| compound | system | functional | remark | result |
|---|---|---|---|---|
| gaseous GaF2(NH2) | name: amidodifluorogallium | ωB97M-V//ωB97X-D3(BJ) | not checked against measurements | adiabatic IE 10.31 eV; AEA 0.96 eV; anion vertical electron detachment energy (VEDE) 2.10 eV |
| polar dissociation of an isolated ZrOBr molecule to ZrBr⁺ and O⁻ by electron impact | - | CCSD(T)//ωB97X-D3(BJ) | not checked against measurements; some of this molecule's thresholds have a large triples correction | thermodynamic threshold (T = 0 K) 13.14 eV |